{"compound": "4H polytype of SiC (P6₃mc) in which oxygen occupies 1.56% of the silicon sites (7.6×10²⁰ dopants per cm³)", "system": "periodic array of neutral dopants, site beside 4 C (hexagonal), at the undoped r2SCAN lattice, site symmetry m, no spin-orbit coupling", "method": "TASK on r2SCAN geometries", "remark": "not checked against measurements; another form is close in energy, and other methods may prefer it", "share of the conduction band edge on O [%]": 0.7, "spin splitting of the conduction band edge (minority minus majority) [eV]": 0.014}